Calculated properties

Q: What does HSE12s give for BaZrN$_{2}$(100) surface (space group No. 129) (6.2 Å film)?
A: The valence band maximum below the vacuum level is 3.19 eV.

Task: estimate the r²SCAN+rVV10 result for Zr$_{2}$CoNi (space group No. 11).
Answer: formation energy from the elements -0.34 eV per atom